First-principles data

[DFT (PBEsol)] (001) AgCuF₃ surface [#62], film thickness 8.3 Å: surface energy = 0.3 J/m2
[PET-OMat-S (machine-learned potential)] CaCoNiGe2 [I-4m2], (100) surface, 5.9 Å film: surface energy = 1.2 J/m2
[DFT (PBEsol)] Cu5Zn2Al [I4/mmm], (100) surface, 3.7 Å film: surface energy = 1.6 J/m2
[DFT (PBEsol)] (11-20) Ti₂InS surface [#160], film thickness 5.0 Å: surface energy = 1.3 J/m2
[DFT-LDA] (010) LaCo₂Ga₅ surface [#71], film thickness 10.2 Å (remark: doubtful: it includes the strain energy of another functional's geometry): surface energy = 1.5 J/m2
[DFT (r2SCAN)] (100) BeCdSn₂As₄ surface [#82], film thickness 8.7 Å: surface energy = 0.8 J/m2
[DFT (PBEsol)] (100) Ir₈Rh surface [#139], film thickness 12.2 Å: surface energy = 3.4 J/m2
[DFT (r2SCAN)] (010) Mg₂Cd₃Se₂Te₃ surface [#8], film thickness 4.5 Å: surface energy = 0.3 J/m2